DFT results

According to DFT-LDA, SnSi₆Ge₅ in P1 (remark: doubtful: it includes the strain energy of another functional's geometry) has an energy of mixing from SiGe and SnSi in the P21 structure of 12.09 meV/atom.